GaVI2Br (No. 63), (010) surface plane / band alignment (HSE06, as a correction to r2SCAN+rVV10) (remark: about 0.6 eV less on a face of like energy; the crystal distorts in a learned potential) / barrier for holes from silicon by HSE06 at the most stable face: 0.68 eV
CaSnF6 (No. 163), (10-10) surface plane, against: Si / band alignment (HSE06, as a correction to r2SCAN+rVV10) (remark: about 0.8 eV less on a face of like energy) / barrier for holes from silicon by HSE06 at the most stable face: 6.90 eV